compound, space group, system, functional, result
MgAgBi, #216, "(110)-oriented surface, t_film = 16.4 Å", hybrid DFT (HSE06), work function 4.16 eV
AuAgF6, #148, -, DFT (PBEsol), median energy of the optical transitions 0.684 eV